DFT results

In6Se5S (Cm), sheet, 1 layer by PET-OMat-S+D3(BJ) (machine-learned potential) => enthalpy of formation -0.44 eV per atom
ScInN2 (P3m1) by DFT-PBEsol => enthalpy of formation -0.89 eV per atom
AlGa3P3As (R3m) by SCAN (remark: doubtful: it includes the strain energy of another functional's geometry) => enthalpy of formation -0.50 eV per atom
GaIn2Te2S2 (Pm) by DFT-PBE => enthalpy of formation -0.33 eV per atom
CdMgSi2As4 (I-4) by DFT-PBE (remark: doubtful: it includes the strain energy of another functional's geometry) => enthalpy of formation -0.22 eV per atom
AlGa3P2As2 (Cm) by DFT-r2SCAN (remark: doubtful: it includes the strain energy of another functional's geometry) => enthalpy of formation -0.52 eV per atom
D03 W3Ta by DFT-PBEsol => enthalpy of formation -0.09 eV per atom
HgCdS2 (P3m1) by MACE-MPA-0 (machine-learned potential) => enthalpy of formation -0.39 eV per atom
La2BrCl5 (Pm) by DFT-PBE (remark: doubtful: it includes the strain energy of another functional's geometry) => enthalpy of formation -2.40 eV per atom
Sn3Ge6SeS5Te3 (P31m) by DFT (LDA) (remark: doubtful: it includes the strain energy of another functional's geometry) => enthalpy of formation -0.25 eV per atom
Sn2S3Se, atomically thin sheet by DFT-PBEsol => enthalpy of formation -0.42 eV per atom
AlScGaInO6 (Cm) by DFT-r2SCAN (remark: doubtful: it includes the strain energy of another functional's geometry) => enthalpy of formation -2.78 eV per atom
Ga2HfMoO8 (Cm) by DFT-PBEsol => enthalpy of formation -2.29 eV per atom
Cu2Ti (Cmcm) by WC (remark: doubtful: it includes the strain energy of another functional's geometry) => enthalpy of formation -0.12 eV per atom
AlKF4 (I-4m2) by DFT-PBE => enthalpy of formation -3.26 eV per atom
La4HfZr3O14 (R-3m) by DFT-r2SCAN => enthalpy of formation -3.82 eV per atom
HgZnY2 (Fm-3m) by DFT-PBE => enthalpy of formation -0.43 eV per atom
Ag2ClBr (R-3m) by PBE+D3(BJ) => enthalpy of formation -0.52 eV per atom
V2CrTiO8 (C2/m) by DFT-PBE => enthalpy of formation -2.41 eV per atom
GaIn2As3 (I-4m2) by DFT-PBE (remark: doubtful: it includes the strain energy of another functional's geometry) => enthalpy of formation -0.25 eV per atom
Nb2TaN3 (R32) by rev-vdW-DF2 (remark: doubtful: it includes the strain energy of another functional's geometry) => enthalpy of formation -1.38 eV per atom
VGaSe4 (I-4) by DFT-PBEsol => enthalpy of formation -0.40 eV per atom
Ni3Pt5CoFe3 (P2/m) by r2SCAN+rVV10 (remark: doubtful: it includes the strain energy of another functional's geometry) => enthalpy of formation -0.26 eV per atom
SnSSe (P21/m) by PET-OMAD-S+D3(BJ) (machine-learned potential) => enthalpy of formation -0.47 eV per atom
IrCu5 (C2/m) by DFT-PBEsol => enthalpy of formation 0.07 eV per atom
Ti2Pb2O5S (Amm2) by r2SCAN+rVV10 => enthalpy of formation -2.33 eV per atom
Sn2Ge2S3Te (Pm) by DFT (LDA) => enthalpy of formation -0.34 eV per atom
In4P2AsSb (Pm) by DFT (LDA) (remark: doubtful: it includes the strain energy of another functional's geometry) => enthalpy of formation -0.14 eV per atom
Ga8Te4Se3S (P3m1) by PBE+D4 => enthalpy of formation -0.40 eV per atom
InBiSb2Te6 (Cm), atomically thin sheet, 1L by PBE+D3(BJ) => enthalpy of formation -0.09 eV per atom
CoFeReTi (P4mm) by PET-OMat-S (machine-learned potential) => enthalpy of formation -0.06 eV per atom
WMo2TiGe8 (Pm) by DFT-PBEsol => enthalpy of formation -0.22 eV per atom